Compound	Space group	System	Method	Remark	Result
LuTaO$_4$ (lutetium tantalate)	P-4m2	pressure: 6 GPa	PET-OMat-S (machine-learned potential)	without LO-TO splitting	highest Γ-point phonon frequency 684 cm^-1
Ga$_4$Al$_2$N$_5$Sb	Pm	-	PET-MAD-S 1.6 (machine-learned potential)	-	frequency of the lowest Γ-point optical mode (negative values denote imaginary frequencies) 76.90 cm^-1
Ca$_3$NiReSe$_7$ (calcium nickel rhenium selenide)	I4mm	pressure: 3 GPa	PET-OMAD-S (machine-learned potential)	-	V/N 21.3 Å³/atom
intermetallic VFe$_2$Al	Fm-3m	-	HSEsol	-	calculated band gap 1.16 eV